Ge3Si5 (space group Pm), B replacing Si (site 4 of 5), 1/20 substitution by PBEsol -> unit-cell parameter a 6.690 angstrom, b lattice parameter 3.859 angstrom, c lattice constant 6.727 angstrom, average nearest-neighbor distance at the 4-coordinate dopant site 2.083 angstrom, ΔV_atom/V_atom -2.970 %